DFT results

crystal, system, method, remark, mean length of the stretching bonds [Å]
OH-terminated amorphous SiO2 (4.1 OH nm⁻²), "band of the antisymmetric C-H stretch of CH3 bonded to O (6 modes per cell) at the reacting site after the step O-H* + Si(nPr)(OMe)3 → O-Si(OMe)3* + C3H8, slab model with a cell area of 1.5 nm²", PBEsol, "one small patch, and a learned potential made the glass; the product may have lower forms", 1.103